{"compound": "α-cristobalite SiO2(101) surface with 4.9 single silanol groups per nm²", "system": "surface O atom (bonded to Si, and to Hf of the adsorbate; 0.3 Å below the adsorbate-free surface's top heavy atom) beside the adsorbed product of the step O-Hf(NEt2)3* + H → O-Hf(NEt2)2* + HNEt2 (earlier: Hf(NEt2)4 binds at O-H and loses NEt2 as HNEt2), areal coverage of 0.61 per square nanometer", "method": "r2SCAN+rVV10", "remark": "the product may have lower forms", "interatomic distance between bonded O and Si atoms [Å]": 1.59, "r(O_surf–Hf_ads) [Å]": 1.97}